First-principles data

Ni₃PdSi₄ in Pm, -2.4% uniaxial strain along [010] | GGA-PBEsol | volume per atom: 12.5 Å3/atom
MoSi₄Ti₃ in Pm, +1% uniaxial strain along [010] | PET-MAD-S 1.6 (machine-learned potential) | volume per atom: 14.5 Å3/atom